Calculated properties

Crystal & Symmetry & Functional & Remark & Energy of mixing from CaMg2N2 and CaMg2As2 in the P-3m1 structure [meV/atom] \\
\hline
CaMg$_{2}$AsN & C2/m & PET-MAD-S 1.6 (machine-learned potential) & doubtful: the cell and its end members may not have kept one structure & 145.3 \\